r2SCAN meta-GGA run on Mn3CoRh2As3 in Amm2 finished: E_form = -0.44 eV per atom
r2SCAN meta-GGA run on ordered Hf₀.₅Zr₀.₅RhBi in Pm finished: E_form = -0.79 eV per atom
r2SCAN meta-GGA run on intermetallic Mn₃CoNi₁₂ in P4/mmm finished: E_form = -0.15 eV per atom
r2SCAN meta-GGA run on intermetallic Ba₄Zn₃Ga in Pmm2 finished: E_form = -0.26 eV per atom
r2SCAN meta-GGA run on NaClO₂F₂ in Cmcm finished: E_form = -1.13 eV per atom
r2SCAN+rVV10 run on RhTl₄SbCl₁₂ in P4/mmm finished: E_form = -1.13 eV per atom
r2SCAN meta-GGA run on CaZrMn₄Si₄ (calcium zirconium manganese silicide) in P4/mmm finished: E_form = -0.51 eV per atom
r2SCAN meta-GGA run on intermetallic PuPt₂In₇ in I4/mmm finished: E_form = -0.47 eV per atom
r2SCAN meta-GGA run on W3Mo in Cm finished: E_form = 0.00 eV per atom
r2SCAN+U run on SrCdCoF₆ (strontium cadmium cobalt fluoride) in P3̄1c finished: E_form = -2.99 eV per atom
r2SCAN+rVV10 run on C₁₈H₁₈Cl₂F₄N₂Pd in P1̄ finished: E_form = -0.30 eV per atom
r2SCAN meta-GGA run on intermetallic SrPt in P6₃/mmc finished: E_form = -0.90 eV per atom
r2SCAN meta-GGA run on Sc₃AuN (scandium gold nitride) in Imma finished: E_form = -1.33 eV per atom
r2SCAN meta-GGA run on Sc4W2In3C3 in C2/c finished: E_form = -0.56 eV per atom
r2SCAN meta-GGA run on intermetallic La₂NiAu in P2₁/m finished: E_form = -0.55 eV per atom
r2SCAN+rVV10 run on CsTlB2I8 in R-3 finished: E_form = -0.48 eV per atom
r2SCAN meta-GGA run on La₂Ni₄ZnP₃ (lanthanum nickel zinc phosphide) in P4̄m2 finished: E_form = -0.94 eV per atom
r2SCAN+rVV10 run on Rb₃Pr₂YSe₆ (rubidium praseodymium yttrium selenide) in C2/m finished: E_form = -2.02 eV per atom
r2SCAN+rVV10 run on AsN in Cm finished: E_form = 0.00 eV per atom
r2SCAN meta-GGA run on Li₅PS₄Cl₂ in Amm2 finished: E_form = -1.40 eV per atom
r2SCAN meta-GGA run on RbMnH₄ (rubidium manganese hydride) in C2/m finished: E_form = -0.09 eV per atom
r2SCAN meta-GGA run on CrNi14As in P4/mmm finished: E_form = 0.00 eV per atom
r2SCAN meta-GGA run on ZnPdScO4 in C2/c finished: E_form = -1.97 eV per atom
r2SCAN meta-GGA run on intermetallic In₄Sn₄Bi in I4/mmm finished: E_form = 0.13 eV per atom
r2SCAN+rVV10 run on FrLaHgSe3 in Cmcm finished: E_form = -1.50 eV per atom
r2SCAN meta-GGA run on Ti₃CuN (titanium copper nitride) in Cmcm finished: E_form = -0.94 eV per atom
r2SCAN meta-GGA run on intermetallic Ba₂Ag₆Zn₃ in P6̄2m finished: E_form = -0.14 eV per atom
r2SCAN+rVV10 run on InGaSe₃ (indium gallium selenide) in Cmc2₁ finished: E_form = -0.69 eV per atom
r2SCAN meta-GGA run on ordered Na₀.₅Li₀.₅CuO₂ in Cm finished: E_form = -1.17 eV per atom
r2SCAN meta-GGA run on GaBO₃ in Pnma finished: E_form = -2.29 eV per atom
r2SCAN+U+rVV10 run on MnIn6Cl8 in R-3 finished: E_form = -1.07 eV per atom
r2SCAN+rVV10 run on C₁₄H₈AgN₅ in C2/c finished: E_form = 0.16 eV per atom